At the r2SCAN meta-GGA level, Al₂Au₃PdZr₂ [P3m1] shows an E_form of -0.68 eV per atom. According to r2SCAN meta-GGA, NaCm2F8 [C2/m] has an E_form of -3.69 eV per atom. According to r2SCAN meta-GGA, As₄Co₃Cr [Pm] has an E_form of -0.20 eV per atom. At the r2SCAN meta-GGA level, Sn₄V₆Zr [R3̄m] shows an E_form of -0.21 eV per atom. According to r²SCAN+rVV10, C₁₀H₁₈Cl₄CuN₄ [P1̄] has an E_form of -0.29 eV per atom. At the r2SCAN meta-GGA level, CuFeNi₂ [I4/mmm] shows an E_form of -0.05 eV per atom. At the r2SCAN meta-GGA level, H₂O₃PRbS [Cm] shows an E_form of -1.63 eV per atom. At the r²SCAN+rVV10 level, (Cl2)(AsF6) [C2/m] shows an E_form of -1.69 eV per atom. According to r2SCAN meta-GGA, Zr10WSb5 [I422] has an E_form of -0.66 eV per atom. At the r²SCAN+U level, FeGe₂O₉Sr₃ [P3̄m1] shows an E_form of -2.41 eV per atom. According to r²SCAN+U, FeMo₆Na₉O₂₄ [R3̄] has an E_form of -2.08 eV per atom. At the r²SCAN+U level, AgCuFeO₄ [C2/m] shows an E_form of -0.79 eV per atom.